Computed values

[Boltzmann equation in r2SCAN] half-Heusler TaRuSb: relative coherence contribution to the lattice thermal conductivity at 300 K (BTE, r2SCAN) = 0.29 %, ratio of maximum to minimum directional lattice thermal conductivity at 300 K from the Boltzmann transport equation with the r2SCAN functional = 1.00, lowest principal lattice thermal conductivity at 300 K from the phonon Boltzmann equation with r2SCAN force constants = 22.42 W m⁻¹ K⁻¹, r2SCAN BTE mode-averaged phonon linewidth normalized by frequency at 300 K = 0.49 %, Tr(κL)/3 (r2SCAN, T = 300 K) = 22.42 W m⁻¹ K⁻¹
[GGA-PBEsol] LaIrAs (I41md): net magnetic moment μ = 0.0 μ_B/atom
[Boltzmann equation in r2SCAN] orthorhombic Zr3AuO (Cmcm, #63): relative coherence contribution to the lattice thermal conductivity at 300 K (BTE, r2SCAN) = 3.67 %, r2SCAN BTE mode-averaged phonon linewidth normalized by frequency at 300 K = 2.11 %
[r²SCAN] hexagonal Zr2GaN (P63/mmc, #194), (21-30) facet: specific surface energy = 1.8 J m-2
[r2SCAN+rVV10] monoclinic Ba4GaI3 (P2/c, #13): net magnetic moment μ = 0.0 μ_B/atom
[the Bethe-Salpeter equation (on r2SCAN's bands)] monoclinic Tm2Si2O7 (thulium disilicate) (C2/m, #12): BSE binding energy of the lowest singlet exciton = 0.679 eV, E(S1) − E(T1) = 66.8 meV, energy of the first non-dark singlet exciton relative to the lowest singlet = 0.000 meV
[r2SCAN+U] monoclinic Mn2FeO5 (P21/m, #11): bulk modulus B = 164 GPa
[r²SCAN] orthorhombic ZrSnTe4 (Cmc21, #36): optical dielectric constant calculated with r2SCAN = 11.45